Calculated properties

formula & system & functional & remark & result \\
\hline
SiFN(CH3)2 adsorbed on Si-terminated TaSi2(10-12) & - & rev-vdW-DF2 & this method missed its lab check & formation energy (against CH4(g), NH3(g), SiH4(g), HF(g) and H2(g)) -0.98 eV \\
interstitial N2 molecule in a-InGaO with In:Ga = 1:5 & next to a void, where at charge 0 it settles as molecular N2, both N atoms lacking metal bonds, Fermi level at the bottom of the conduction band, N2 gas as the reference state & HSE06 (relaxed in HSE06) & a learned potential made the glass; not checked against measurements; without dispersion; one site in one model & formation energy (charge 0) 0.83 eV \\
hydroxylated β-Ga2O3 substrate, (010) face, OH site density 5.8 nm^-2 (terminal) and 5.8 nm^-2 (bridging) & reaction O-H* + AlMe2(OiPr) → O-AlMe(OiPr)* + CH4 (first ligand exchange), 1.37 nm² slab cell & ωB97M-V//r2SCAN+rVV10 & r2SCAN+rVV10 missed its lab check on barriers & activation barrier (from the adsorbed state) 0.75 eV; transition-state energy (relative to the separated reactants) -1.40 eV; reverse barrier (from the adsorbed products) 2.36 eV \\
gallium zinc oxide (amorphous, 2 Ga per 1 Zn) & Zn atom (bonded to 5 O; 2.88 Å from the defect) at an O vacancy holding one H (charge -1; as H on metal; the missing O was bonded to 2 Ga and 1 Zn; nearest metals Ga at 1.3 Å, Ga at 2.0 Å, Zn at 2.1 Å, Ga at 3.1 Å and Ga at 3.3 Å) & r²SCAN & not checked against measurements; a learned potential made the glass; metals trap two of the electrons, and in HSE06 such forms are almost never as stable as charge +1; without the cell's charged background, about 0.2 eV higher per unit of positive charge; with the core hole its sign may differ & initial-state Zn 1s binding-energy shift (relative to its element's mean in the defect-free film) 0.25 eV; initial-state Zn 1s binding-energy shift (relative to the same atom without the defect) -0.16 eV \\